Computed values

Crystal, Symmetry, lab value, Functional, Remark, E_form [eV atom⁻¹]
cubic Pd3Sn7, Im-3m, -, DFT (r2SCAN), -, -0.19
rhombohedral CsIF2, R-3m, -, PET-MAD-S 1.6 (machine-learned potential), -, -2.10
tetragonal ordered Mg0.5Cd0.5Se, I-42d, -, DFT (r2SCAN), -, -1.11
trigonal MgHg2STe2, P3m1, -, hybrid DFT (HSE06), doubtful: it includes the strain energy of another functional's geometry, -0.57
C2H7N3O2, P-1, -, r2SCAN+D3(BJ), -, -0.25
monoclinic Au8Zn2Al, C2/m, -, DFT (r2SCAN), -, -0.18
TaNb3C2N2, P3m1, -, hybrid DFT (HSE06), -, -0.77
GeSe2, P-3m1, "GeSe2 (phase not stated): formation enthalpy = -90 kJ/mol, or -0.311 eV/atom (298 K)", vdW-DF3-opt1, -, -0.12
cubic Ir3Pb7, Im-3m, -, SevenNet-l3i5 (machine-learned potential), -, 0.12
K3FeO4, I4/mmm, -, SCAN+rVV10, -, -1.50
tetragonal Ca2CoNi3P4, P-4m2, -, BEEF-vdW, doubtful: it includes the strain energy of another functional's geometry, -0.74
tetragonal Ba2CoCuN, P4/mmm, -, PET-OMat-S (machine-learned potential), -, -0.24